Compound, Space group, Case, Method, Remark, Electron affinity (EA) [eV], experiment
orthorhombic tantala (Ta2O5), "Pmmn, no. 59", "(100) slab, 7.7 Å film", DFT (PBE), -, 4.03, Ta2O5 (phase not stated): electron affinity = 3.3 eV
InAl3N4, Cm, "(010) surface, 4.8 Å film", DFT (PBEsol), -, 4.14, -
tetragonal thallium monoselenide (TlSe), "I4/mcm, no. 140", "(101) slab, 7.8 Å film", DFT (LDA), -, 4.51, -
trigonal Sn2SiGe3(11-20) surface, "P3m1, no. 156", "8.4 Å film, hydrogen-capped", DFT (PBEsol), -, 3.63, -
cadmium telluride (CdTe), -, "(110) slab, 11.7 Å film", RPBE+D3, -, 3.78, "CdTe (cubic, F-43m): electron affinity = 4.28 eV"
rock salt barium oxide(001) surface, -, 8.4 Å film, HSE06@PBE, -, 0.99, "BaO (Fm-3m): electron affinity = 1 eV (single crystal, approximate value, optical)"
trigonal SnGeSi4(11-20) surface, "P3m1, no. 156", "6.1 Å film, hydrogen-capped", HSE06@PBE, -, 3.08, -
germanium (Ge), -, "(111) slab, 13.3 Å film, hydrogen-capped", DFT (PBE), -, 4.21, -
Ge2PBr, -, "neutral phosphorus-on-bromine antisite defect (P_Br) in a sheet, under +2% of biaxial strain in its plane, 32-atom cell", DFT (PBEsol), doubtful, 4.79, -
tetragonal Rb2SiBrI5(100) surface, "I4mm, no. 107", 15.8 Å film, DFT (PBE), -, 4.96, -
SnPtSSe3, -, sheet, DFT (PBEsol), doubtful, 4.79, -
ZnSiN2, P3m1, "(11-20) surface, 7.6 Å film", HSEsol, -, 3.67, -
trigonal Zn2SSe(11-20) surface, "P3m1, no. 156", 3.8 Å film, HSE06@PBE, -, 2.77, -
6H-zinc sulphide(10-10) surface, -, 7.5 Å film, revPBE+D3, -, 3.71, ZnS (phase not stated): electron affinity = 3.9 eV (300 K)
trigonal calcium nitride chloride (Ca2NCl), "P-3m1, no. 164", "(11-20) slab, 7.2 Å film", HSE06@PBE, -, 1.54, -
Ca2SbBr, P-6m2, "(11-20) surface, 10.6 Å film", DFT (PBEsol), -, 3.26, -
trigonal GeSiCSn(11-20) surface, "P3m1, no. 156", 3.7 Å film, DFT (LDA), -, 4.31, -
tetragonal KLiZnS2(100) surface, "I-4m2, no. 119", 7.8 Å film, PBEsol+D3(BJ), -, 2.80, -
rhombohedral CsRbH2(11-20) surface, "R-3m, no. 166", 4.4 Å film, DFT (PBE), -, 0.89, -
tetragonal InAl2As3(100) surface, "I-4m2, no. 119", 8.2 Å film, revPBE, -, 3.86, -
monoclinic Ge2Sc2Se2Te3(010) surface, "Cm, no. 8", 11.4 Å film, DFT (PBE), -, 3.82, -
trigonal BeZnO2(11-20) surface, "P3m1, no. 156", 7.4 Å film, hybrid DFT (HSE06), -, 3.02, -
In2CO, P3m1, "(11-20) surface, 3.7 Å film", PW91, -, 4.71, -
trigonal MgCd2O3(11-20) surface, "P3m1, no. 156", 3.4 Å film, RPBE, -, 3.62, -
Ge3C, -, "(11-20) surface slab, about 7 Å thick, with Sn for the outermost Ge", HSE06+D3(BJ), "doubtful: the step to a band edge, which was taken from another method's bands, may not hold here", 3.95, -
MgZn4SeTe4, Imm2, "(100) surface, 6.5 Å film", DFT (PBEsol), -, 3.64, -
indium nitride (InN), -, "(10-10) slab, 12.3 Å film", DFT (r2SCAN), -, 4.86, InN (P63mc): electron affinity = 5.8 eV (approximate value)
orthorhombic WMo3O12, "Amm2, no. 38", "two-dimensional crystal, 2 layers", r2SCAN+rVV10, doubtful, 8.02, -
chalcostibite CuSbS2, Pnma, "(100) surface, 15.0 Å film", r2SCAN+rVV10, -, 4.84, CuSbS2 (Pnma): electron affinity = 3.43 eV (XPS)
orthorhombic MgZn4S5(100) surface, "Imm2, no. 44", 7.6 Å film, DFT (PBEsol), -, 3.51, -
2H-cadmium iodide, -, "two-dimensional crystal, 4 layers", DFT (LDA), -, 4.03, -
wolframite-type zinc tungstate(001) surface, -, 5.0 Å film, DFT (PBEsol), -, 4.32, -